According to DFT-r2SCAN, hexagonal Ca₃AuAl₃Sn₂ in P6̄2m, hexagonal has a wavelength of the dip in R(λ) of 670 nm and a dip reflectivity R_dip of 56 %. At the DFT-r2SCAN level, tetragonal SrScZrPt₂ in I4̄m2, tetragonal shows a wavelength of the dip in R(λ) of 670 nm and a dip reflectivity R_dip of 41 %. According to DFT-r2SCAN, Ni2ZrGa in P63/mmc has a wavelength of the dip in R(λ) of 630 nm and a dip reflectivity R_dip of 40 %. At the DFT-r2SCAN level, cubic CeAu₂Cd in Fm3̄m, cubic shows a wavelength of the dip in R(λ) of 430 nm and a dip reflectivity R_dip of 39 %. At the DFT-r2SCAN level, Sr2AgGa4Sn3 in P-4m2 shows a wavelength of the dip in R(λ) of 490 nm and a dip reflectivity R_dip of 56 %. At the r2SCAN+rVV10 level, CaLaTe2 in R-3m shows a wavelength of the dip in R(λ) of 580 nm and a dip reflectivity R_dip of 13 %. According to DFT-r2SCAN, triclinic BaZnGa in P1̄, triclinic has a wavelength of the dip in R(λ) of 520 nm and a dip reflectivity R_dip of 44 %. According to DFT-r2SCAN, trigonal SrCaNi₂As₂ in P3̄m1, trigonal has a wavelength of the dip in R(λ) of 580 nm and a dip reflectivity R_dip of 38 %.